DFT results

NaSb (space group P21/c); r2SCAN+rVV10; atomization energy per atom 2.40 eV atom⁻¹
α-lithium metaborate, single point on the r2SCAN geometry; RPA; atomization energy per atom 5.57 eV atom⁻¹
GaV4S8 (space group F-43m); r²SCAN; atomization energy per atom 4.59 eV atom⁻¹
rhombohedral tetraboron carbide; r2SCAN+rVV10; atomization energy per atom 6.63 eV atom⁻¹; vs observed: cohesive energy 3020 kJ/mol
RbPb2Cl5 (space group P21/c, monoclinic); r²SCAN; atomization energy per atom 3.23 eV atom⁻¹
alpha-molybdic anhydride (space group Pnma, orthorhombic); r²SCAN; atomization energy per atom 5.58 eV atom⁻¹; vs observed: cohesive energy 5.5367 eV per atom (rhombic, 0 K)
SrO2 (space group I4/mmm); r²SCAN; atomization energy per atom 4.56 eV atom⁻¹
α-tetraphosphorus trisulfide (space group Pnma, orthorhombic), using the r2SCAN-rVV10 relaxed structure; diffusion Monte Carlo; atomization energy per atom 3.29 eV atom⁻¹